{"compound": "(110)-oriented cubic ScFeIrRh surface", "space_group": "F-43m", "system": "6.5 Å thin film", "method": "DFT-PBEsol", "γ_surf [J/m^2]": 1.93}
{"compound": "(010)-oriented orthorhombic RuNi4 surface", "space_group": "Immm", "system": "7.1 Å thin film", "method": "DFT-PBEsol", "average nearest-neighbor distance ⟨d_NN⟩ [angstrom]": 2.430, "separation of the film's two opposite outermost atomic planes [angstrom]": 5.208, "closest atom–atom distance [angstrom]": 2.427}
{"compound": "(11-20)-oriented hexagonal BaPdO3 surface", "space_group": "P63mc", "system": "5.7 Å thin film", "method": "DFT-HSE06", "electron affinity χ [eV]": 2.51}
{"compound": "tetragonal ScPd5Te", "space_group": "P4/mmm", "system": "neutral Sc vacancy defect (VSc), 28-atom supercell", "method": "DFT-HSE06", "DOS within ~0.4 eV of E_F [states/eV per atom]": 0.265}
{"compound": "triclinic CrRh2Se4", "space_group": "P-1", "method": "PBEsol+DMFT", "largest paramagnetic-state d-shell local moment at long times [μ_B]": 3.721, "largest instantaneous d-shell moment m_inst [μ_B]": 3.892}
{"compound": "trigonal NbWS3Se", "space_group": "P3m1", "system": "Sb atom occupying a S lattice site (SbS) (site 2 of 6), substituted fraction x = 1/24", "method": "HSE06+D3(BJ)", "remark": "doubtful: the cells may differ in a second way, such as a distortion that only some of them made, so their differences needn't come from the stated change", "DOS within ~0.4 eV of E_F [states/eV per atom]": 0.341}
{"compound": "cubic Nb3Sb2Te5", "space_group": "I-43m", "system": "W atom occupying a Nb lattice site (WNb), substituted fraction x = 1/12", "method": "r²SCAN+D3(BJ)-ATM", "calculated largest energy gap near the Fermi level [eV]": 0.981, "calculated HOMO-LUMO gap [eV]": 0.000}
{"compound": "rhombohedral In7N2P2Sb3", "space_group": "R3m", "system": "neutral In vacancy defect (VIn) (site 1 of 7), 42-atom supercell", "method": "HISS", "DOS within ~0.4 eV of E_F [states/eV per atom]": 0.141}